Calculated properties

With r²SCAN+rVV10, we obtain for the etch step (*Si)3SiCl + HF(g) → (*Si)2SiClF + *SiH (HF breaking the Si-Si back bond) on Si(111), with one H on each top Si atom (1.15 nm² cell) (remark: its k-points omit Γ, so the gap may be too wide; other bonds change too) a calculated band gap of the thin slab with adsorbed products, including surface states of 1.49 eV.
Calculations on the etch step (*Ge)2(*GeH)GeBr + HBr(g) → (*Ge)(*GeH)GeBr2 + *GeH (HBr breaking the Ge-Ge back bond) on (100) germanium with a 2×1 dimer reconstruction and every dimer atom singly H-terminated (lateral cell size: 1.28 nm²) with HSE06-D3(BJ)//r²SCAN+rVV10 (remark: its k-points omit Γ, so the gap may be too wide) yield a calculated thin-slab energy gap before the reaction step, taking surface states into account of 1.75 eV, a slab HOMO energy vs. vacuum before the reaction step of -5.41 eV, a lowest unoccupied level of the slab relative to the vacuum level before reaction of -3.65 eV, a calculated thin-slab band gap including surface states after the reaction step and removal of any gaseous product of 1.74 eV, a highest occupied eigenvalue of the reacted slab, referenced to the vacuum level, with no gas-phase products present of -5.66 eV and a slab LUMO energy vs. vacuum after reaction, with any gas-phase product removed of -3.93 eV.
Calculations on the etch step (*N)3SiF + HCl(g) → (*N)2SiClF + *NH (HCl breaking the Si-N back bond) on a-Si3N4 with 4.3 NH2/nm² and 4.3 NH/nm² (cleavage of the 1.73 Å bond of the Si initially coordinated by F at 1.60 Å and N at 1.73, 1.76 and 1.78 Å, cell area 1.16 nm²) with HSE06-D3(BJ)//r²SCAN+rVV10 (remark: one patch of a glass that a learned potential made; one site of one small amorphous model; the surface is metastable, as it has a lower form) yield a calculated thin-slab energy gap before the reaction step, taking surface states into account of 4.57 eV, a slab HOMO energy vs. vacuum before the reaction step of -5.57 eV and a lowest unoccupied level of the slab relative to the vacuum level before reaction of -1.00 eV.
With HSE06-D3(BJ)//r²SCAN+rVV10, we obtain for the reaction O-W(NtBu)2(NMe2)* + NH3 → O-W(NtBu)2(NH2)* + HNMe2 (co-reactant's ligand exchange; following O-H* + W(NtBu)2(NMe2)2 → O-W(NtBu)2(NMe2)* + HNMe2; the grafted W is bonded to one O of the surface) on α-cristobalite SiO2(101) with 4.9 single silanols per nm² (1.63 nm² cell) a calculated E_LUMO − E_HOMO of the thin slab before the step (surface states counted) of 5.08 eV, a slab HOMO energy vs. vacuum before reaction of -6.15 eV, a slab LUMO energy relative to vacuum before the reaction step of -1.07 eV, a calculated thin-slab band gap including surface states after the reaction and removal of any gaseous product of 5.17 eV, an E_HOMO (slab, vs. vacuum, after reaction, any gas product removed) of -6.54 eV and an energy of the slab's lowest unoccupied state relative to the vacuum level after reaction and removal of any gas-phase product of -1.37 eV.
Calculations on the etch step CHF3(g) → CF2 (near the surface, with no covalent bond to it) + F (on 1 Al) + H (on 1 O) (CHF3 breaking its C-F bond) on amorphous Al2O3 (bare surface) (lateral cell size: 1.11 nm²) with HSE06-D3(BJ)//r²SCAN+rVV10 (remark: one patch of a glass that a learned potential made; other bonds change too) yield a calculated E_gap (thin slab, incl. surface states, TS) of 5.46 eV.